HSE06 hybrid DFT predicts that Na incorporated on the Al sublattice in α-alumina (charge -1, spin 1/2, about C1 symmetry, nucleus: O with 3 Al at 1.87 to 1.96 Å and 1 Na at 2.10 Å, with the most spin) has a ¹⁷O A$_{iso}$ of -50.4 MHz, a ¹⁷O anisotropic hfi parameter (A∥ − a)/2 of -104 MHz, an electric quadrupole interaction constant eQV_zz/h of O-17 of -10.7 MHz, an EFG asymmetry parameter η of 0.22, a Voronoi atomic spin population ρ of 0.642 electrons and a N$_{s}$↑ − N$_{s}$↓ in the atom's PAW sphere of 0.011 electrons.